the reaction C2H4* → CH2CH* + H* on Ir(111) precovered with 3.9 CH3C per nm², 1.03 nm² cell | r2SCAN+rVV10//rev-vdW-DF2 (remark: not checked against measurements) | reaction energy (each species adsorbed separately) -0.20 eV
Rh (space group #225), S replacing Rh at the coherent twin interface with (111) twin plane | RPBE on r2SCAN geometries (remark: not checked against measurements; a lower structure may be missing) | segregation energy (on the site nearest the fault plane, negative if bound) -0.089 eV
the gas-phase ion-pair formation e⁻ + CF3CH2I → CF3CH2⁺ (rearranged) + I⁻ + e⁻, parent molecule: 1,1,1-trifluoro-2-iodoethane | ωB97M-V//ωB97X-D3(BJ) (remark: not checked against measurements) | thermochemical threshold energy at 0 K 8.21 eV
bare Ru(0001), C atom (in C9H9O3Ru; bonded to 2 H and C, and to Ru of the surface) of the adsorbed product of the step Ru(dmbd)(CO)3 → C9H9O3Ru* + H* (Ru(dmbd)(CO)3 dissociates at a C-H bond of one of the diene's methyls; dmbd = 2,3-dimethylbutadiene), coverage 0.99 per nm² | RPBE ΔSCF on r2SCAN+rVV10 geometries (remark: not checked against measurements; the product may have lower forms) | core-level C 1s binding-energy shift (relative to C bonded to 2 H, C and Ru in gaseous Ru(dmbd)(CO)3, after adding the adsorbate-free surface's work function) -1.30 eV
free-standing HfO₂ slab (parent phase: polar orthorhombic Pca21, orientation: (001), cation layers: 6), polar axis [001], 1 HCl added to each side of the 26 Å² surface cell, positive and negative refer to the as-cut polarization | r2SCAN+rVV10 (remark: not checked against measurements; the film left that phase as it relaxed, and what it became depends on the search) | mean bond length of Cl bound to 2 cations (at the polarization's positive face) 2.61 Å | mean Bader charge of Cl bound to 2 cations (at the polarization's positive face) -0.66 e | mean bond length of O bound to 2 cations (at the polarization's positive face) 1.98 Å | mean Bader charge of O bound to 2 cations (at the polarization's positive face) -1.22 e | mean bond length of O bound to 3 cations (at the polarization's positive face) 2.08 Å | mean Bader charge of O bound to 3 cations (at the polarization's positive face) -1.29 e
amorphous SiO₂ with 4.1 × 10¹⁴ Si-CH₃ groups/cm², etch step (*O)3Si(CH3) + HF(g) + NH3(g) → (*O)2SiF(CH3) + *OH + NH3(g) (HF breaking the Si-O back bond, with NH3 as the proton's relay), at the silicon atom originally bound to oxygen at 1.61, 1.64 and 1.66 Å and to carbon at 1.84 Å, with the 1.66 Å bond being cleaved, 1.45 nm² slab model | r2SCAN+rVV10 (remark: not checked against measurements; a better way to the gas may need less; may include the release of crowding strain; one patch of a glass that a learned potential made; one site of one small amorphous model) | desorption energy of the gaseous product 0.77 eV
gas-phase ion-pair formation e⁻ + AlH2Et → AlHEt⁺ + H⁻ + e⁻ | PBE0-D3(BJ)//ωB97X-D3(BJ) (remark: not checked against measurements) | thermochemical threshold energy at 0 K 9.38 eV
bare Cu(111) surface, RuO4 adsorbed on a full inhibitor layer of butanethiol (bound by BuSH → C4H9S* + ½ H2; 6.1 per nm²), 10 Pa gas pressure, 1.48 nm² cell | transition-state theory on optB88-vdW//r2SCAN+rVV10 (remark: not checked against measurements; the adsorbed precursor is ionized, so this holds only at about one per cell; with estimated vibrations) | log10 of the equilibrium fractional coverage by the intact molecule, ignoring reactions (250 °C) -3.2